Calculated properties

r2SCAN+U predicts that CsTl2NpI8 (P-1) has a spin polarization of the current of 1 %.
DFT-r2SCAN gives LaPtGe2 (Cmcm) a La 5d PDOS at EF (states/eV/La atom) of 0.38, a La 4f PDOS at EF (states/eV/La atom) of 0.084, a Pt 5d PDOS at EF (states/eV/Pt atom) of 0.24, a Ge 4s PDOS at EF (states/eV/Ge atom) of 0.052 and a Ge 4p PDOS at EF (states/eV/Ge atom) of 0.22.